Compound	Symmetry	Case	Functional	Remark	Result
YScN2	P4/mmm	neutral N interstitial, 32-atom cell	r²SCAN	-	cell spin magnetic moment 1 Bohr magnetons; largest local magnetic moment (spin contribution) 0.178 Bohr magnetons
MnPdGe	P-62m, no. 189	(10-10) face, 4.1 Å film	PBEsol	-	average DOS within approximately ±0.2 eV of the Fermi level 0.568 states/eV per atom; spin polarization near the Fermi level -33.42 %; largest local magnetic moment (spin contribution) 3.755 Bohr magnetons
TiPS3	R-3	sheet, 3 layers	optB86b-vdW	-	calculated bandgap energy 0.00 eV
In2SbBi	P4mm, no. 99	Sn_Bi, 1 in 8	PBE+D3(BJ)	doubtful	average DOS within approximately ±0.4 eV of the Fermi level 0.346 states/eV per atom
3R-WS2	R3m, no. 160	2D sheet, 1 layer	LDA	-	electron affinity 3.96 eV
CdSnSb2	P3m1	-	PBEsol	-	compression modulus 41 GPa
NbSiC2	P3m1, no. 156	-	r²SCAN	-	a-axis length 3.206 angstrom; lattice parameter c 16.46 angstrom
2H-TaS2	P63/mmc, no. 194	2D sheet, 1 layer	vdW-DF-cx	-	cleavage energy Ecl 0.47 J/m²